a-HfO2/Bi3Cu interface by r²SCAN (remark: a learned potential made the glass; this method failed a lab check: effective work function on HfO₂) → effective work function 4.47 eV
I41md NbAs(101) on C2/m BaBiO3(10-1) by r2SCAN+rVV10 (remark: this method failed a lab check: work of separation) → work of separation 3.19 J/m²
monolayer PtO2 stacked on monolayer InSe by HSE06 with r2SCAN's spin-orbit shift → calculated lower sheet's gap 2.39 eV, calculated upper sheet's gap 3.43 eV
PtSSe on MoSTe by r2SCAN+rVV10 with HSE06 band edges → electron barrier from the lower sheet into the upper -0.567 eV
Pnma GdAlO3(110) on R-3c Al2O3(01-12) by r2SCAN+rVV10 → work of separation 2.37 J/m², shortest distance across 1.78 Å, interface dipole -0.941 eV
SrSc2Te4 [Pnma] by r²SCAN → work of adhesion to Ag(001) by r2SCAN 0.50 J/m², wetting ratio with Ag(001) by r2SCAN 0.25
La3Ga8 [Immm] by r²SCAN → shear modulus 50 GPa, Young's modulus 121 GPa
Fm-3m BaTe(100) on P-3m1 La2O3(0001) by r2SCAN+rVV10 with HSE06 band edges → valence offset (film less substrate) 1.97 eV, conduction offset (film less substrate) -1.26 eV
In (101)/N-terminated tungsten carbide-type TaN (0001) by r2SCAN+rVV10 → work of separation 2.12 J/m², work of adhesion (at most twice the metal's surface energy) 1.03 J/m², contact angle 0 degrees, spacing 1.66 Å
P21/m MoTe2(001) on Pnma MoGe2(001) by r2SCAN+rVV10 → work of separation 1.39 J/m², shortest distance across 2.66 Å, contact potential 0.424 eV
CaNb2O6 (100) deposited on AlGa3N4 (010) [wurtzite (11-20)] by r2SCAN+rVV10 with HSE06 band edges → valence offset (film less substrate) -1.09 eV, conduction offset (film less substrate) 0.462 eV
P42/mnm MgTa2O6(100) on Fm-3m CdO(100) by r2SCAN+rVV10 → work of separation 0.769 J/m², shortest distance across 1.88 Å, interface dipole 2.63 eV
monolayer WS2 on Td-WTe2 by r2SCAN+rVV10 → unrelaxed work of separation 0.268 J/m², spacing 3.45 Å, work function of the contact 4.61 eV, change of vacuum level on adding the sheet 0.0790 eV
R-3c RhF3(10-14) on Fm-3m SrF2(110) by r2SCAN+rVV10 with HSE06 band edges → valence offset (film less substrate) 1.99 eV, conduction offset (film less substrate) -3.88 eV
Rh7Ir [Fm-3m] by r²SCAN → magnetic moment 0.0 μB per atom
MgSiN2 (100) covered by hexagonal GaN (10-10) by r2SCAN+rVV10 → work of separation 4.13 J/m², shortest distance across 1.78 Å, interface dipole 0.809 eV
In on AlSb(110) by r2SCAN with HSE06 band edges (remark: this method failed a lab check: a barrier's change between two contacts on one III–V crystal; this method failed a lab check: a barrier's change between two nitrides or other such compounds on Si or Ge) → electron barrier 1.13 eV, hole barrier 0.446 eV
YZn (111) covered by Pt (111) by r2SCAN+rVV10 → work of separation 4.73 J/m², shortest distance across 2.50 Å, contact potential 3.29 eV
Fm-3m NbN(100) on Pnnm Pd2B(010) by r2SCAN+rVV10 → work of separation 1.86 J/m², shortest distance across 2.11 Å, contact potential -1.32 eV
BeTe (110) deposited on Si (110) by r2SCAN+rVV10 with HSE06 band edges → valence offset (film less substrate) -0.332 eV, conduction offset (film less substrate) 0.936 eV
KSmS2 (10-14) covered by Nd2S3 (101) by r2SCAN+rVV10 → work of separation 0.929 J/m², shortest distance across 2.69 Å, interface dipole -0.106 eV
CaHI (001) deposited on NaTmS2 (10-14) by r2SCAN+rVV10 with HSE06 band edges (remark: 4f levels left out) → valence offset (film less substrate) -1.25 eV, conduction offset (film less substrate) -0.507 eV
SrMg (111)/PbI2 (0001) [4H polytype] stack by r2SCAN+rVV10 with HSE06 band edges (remark: this method failed a lab check: a barrier's change between two metals on one substrate) → electron barrier 0.579 eV, hole barrier 1.62 eV
Fm-3m Cu(111) on I-42d SiO2(101) by r2SCAN+rVV10 (remark: this method failed a lab check: work of separation) → work of separation 0.886 J/m²
NaBr (100) covered by ZrSi2 (010) by r2SCAN+rVV10 → shortest distance across 3.07 Å
cubic PbTiO3 (100) deposited on CdTe (110) by r2SCAN+rVV10 with HSE06 band edges → valence offset (film less substrate) -1.50 eV, conduction offset (film less substrate) -0.0886 eV
rhombohedral BaTiO3 (11-20) deposited on Cs2PtCl6 (110) by r2SCAN+rVV10 with HSE06 band edges → valence offset (film less substrate) 1.11 eV, conduction offset (film less substrate) 1.63 eV
Cu (111)/InAs (110) stack, coincidence cell 2 by r2SCAN+rVV10 with HSE06 band edges (remark: this method failed a lab check: a barrier's change between two metals on one substrate) → electron barrier -0.377 eV, hole barrier 0.667 eV; vs lab value: Cu on InAs: Schottky barrier for holes = 0.38 eV ((110) face, 80 K, p-type, atomically clean or etched surface)
Cr(110) on LiCl(110) (rock salt structure) by r2SCAN+rVV10 (remark: this method failed a lab check: a work of adhesion's change between two substrates) → work of separation 0.820 J/m², work of adhesion (at most twice the metal's surface energy) 0.818 J/m², contact angle 138 degrees
Ti (10-10)/GeS monolayer by r2SCAN+rVV10 with HSE06 band edges (remark: the sheet didn't stay whole; this method failed a lab check: a barrier's change between two contacts, against spectra) → electron barrier 0.973 eV, hole barrier 1.43 eV
TiN (100) covered by La2BiO2 (101) by r2SCAN+rVV10 → work of separation 0.814 J/m², shortest distance across 1.90 Å, contact potential -0.755 eV
C2/c Ta6S(10-1) on P21 HfZrO4(001) [ferroelectric hafnia (100)] by r2SCAN+rVV10 (remark: this method failed a lab check: work of separation) → work of separation 2.31 J/m²